Calculated properties

Task: estimate the r2SCAN+rVV10 result for PbTiO3 perovskite (epitaxial (111) film at +2% misfit strain, monoclinic Cm) (remark: not checked against measurements).
Answer: effective number of nearest neighbors around Ti 4.8, maximum displacement d_max of Ti from its ideal site 0.30 Å and maximum displacement d_max of O from its ideal site 0.02 Å